DFT results

At the HSE06 level, Cs4Tl2Rh2BrCl11 (Pm) (mid pair) shows a calculated largest energy gap near the Fermi level of 2.728 eV, a calculated energy gap between occupied and unoccupied states of 2.728 eV and a pair association energy (negative favors association) of -0.003 eV. According to HSE06+BSE, SrO2 (Immm) has an E_B of the lowest-lying direct exciton of 2.053 eV.